Calculated properties

| formula | symmetry | system | functional | density of states within about 0.4 eV of the Fermi level [states/eV per atom] |
|---|---|---|---|---|
| ordered HfTaS2.5Se1.5 | P3m1, no. 156 | at 6 GPa | rev-vdW-DF2 | 0.348 |